Computed values

Formula  Case  Theory  net spin moment [μB/atom]
PdCrSb2  film, in (10-10) orientation,, about 7 Å thick  AM05  0.78